DFT results

Crystal, Case, Theory, Remark, Free-surface segregation energy from a substitutional site in bulk W (negative if bound) (solute at its most stable site on either fracture surface) [eV]
P at the Σ3 (112)[1-10] symmetric tilt grain boundary in bcc W, one solute atom per 0.74 nm², r2SCAN meta-GGA, not checked against measurements, -3.93